With PET-OMat-S (machine-learned potential), we obtain for MgZn4Se2Te3 in R3m (on the lattice of MgCd4Se2Te3) (remark: without LO-TO splitting) a maximum zone-center phonon frequency (no LO-TO splitting) of 231 cm⁻¹.
With DFT-LDA, we obtain for BN in #42 (+2% equibiaxial strain in (010), other strain components zero) a calculated VBM–CBM gap of 3.10 eV. Experiment gives unstrained BN (hexagonal, P63/mmc) a band gap of 5.97 eV (single crystal).
Calculations on SnGe2STe2 in #156 with PET-OMAD-S (machine-learned potential) yield a lowest optical phonon frequency at Γ (imaginary shown as negative) of 57.54 cm⁻¹, a κ_l,avg (300 K) of 1.516 W/mK, a phonon thermal conductivity perpendicular to the c-axis at room temperature of 1.589 W/mK, a phonon thermal conductivity along the c-axis at room temperature of 1.371 W/mK and an orientation-averaged phonon thermal conductivity at room temperature for isotopically pure material of 1.526 W/mK.
Calculations on InAl3PAs3 in #25 (-1% strain applied along the [010] axis) with hybrid DFT (HSE06) yield a calculated smallest direct gap of 2.015 eV.
With PET-OMat-S+D3(BJ) (machine-learned potential), we obtain for Li2BaSe2 in #164 a V/N of 24.6 A^3/atom.
With DFT (r2SCAN), we obtain for NiGe2 in #225 (in the NiSi2 lattice) a calculated VBM–CBM gap of 0.00 eV.
With DFT (r2SCAN), we obtain for RbNaTl2BrCl3 in #6 a ΔE_f of -1.60 eV atom⁻¹.
With DFT (r2SCAN), we obtain for RbGaBr3 in C2/m a CBM effective mass of 0.71 m_e.
With DFT (PBEsol), we obtain for NaICl2 in #15 (+2% biaxial strain parallel to (001)) an E(ε) − E(0) of 1.166 meV atom⁻¹ and a mean in-plane stress σ_∥ (positive = tensile) of 0.293 GPa.
With HISS, we obtain for TiMo2TaSi4 in Pmm2 (+3% uniaxial strain along [010]) a V/N of 14.7 A^3/atom.
Calculations on CdSiAs2 in #115 with vdW-DF2 yield an elastic constant C13 of 32.74 GPa, an elastic constant C33 of 73.58 GPa, an elastic constant C44 of 26.13 GPa, a ν_VRH of 0.321, a longitudinal acoustic velocity (polycrystalline average) of 3.914 km s⁻¹ and a polycrystalline shear wave velocity of 2.011 km s⁻¹.
With MS0, we obtain for Fe3Cu3Sb2As in #174 (remark: not the ground state) a net spin moment of 0.96 Bohr magnetons per atom.
Calculations on Ba2CaPbTe4 in P2/m with DFT-LDA yield a calculated smallest direct gap of 1.523 eV.
With DFT-LDA, we obtain for PtPdNi2Si2 in P4mm a ΔE_f of -0.73 eV atom⁻¹.
With hybrid DFT (HSE06), we obtain for CuGaGe in #216 a lowest optical phonon frequency at Γ (imaginary shown as negative) of 137.7 cm⁻¹.
With PET-OMat-S (machine-learned potential), we obtain for Co4Ti3Fe in #229 a ΔE_f of -0.30 eV atom⁻¹.
Calculations on Si4CGe3 in #38 (at p = 12 GPa) with DFT (PBEsol) yield a density of states within about 0.2 eV of the Fermi energy of 0.097 states/eV per atom.
With SOGGA, we obtain for AgZrZn2 in P4/mmm a density of states within about 0.2 eV of the Fermi energy of 0.542 states/eV per atom and an average band velocity magnitude at E_F of 5.851 10⁵ m/s.
Calculations on NbSiC in #129 with PET-MAD-S 1.6 (machine-learned potential) yield a K_0 of 198 GPa.
Calculations on BeZn2Te3 in #44 with DFT (PBEsol) yield a lowest optical phonon frequency at Γ (imaginary shown as negative) of 55.78 cm⁻¹.
Calculations on Sr6Ag3AlSn2 in #5 (-1% strain applied along the [001] axis) with DFT (PBEsol) yield a first-shell Ag bond distance (max.) of 2.932 angstrom and a strain averaged over the two transverse directions of 0.242 %.
With hybrid DFT (HSE06), we obtain for RbZnLuBr6 in #149 a K_0 of 14 GPa.
Calculations on AlB2P3 in P3m1 (-0.75% uniaxial strain along [0001]) with DFT (r2SCAN) (remark: without LO-TO splitting) yield a maximum zone-center phonon frequency (no LO-TO splitting) of 772 cm⁻¹.
With PET-OMat-S (machine-learned potential), we obtain for CdSnZn2Te4 in #12 (+1% biaxial strain parallel to (010)) a V/N of 27.4 A^3/atom.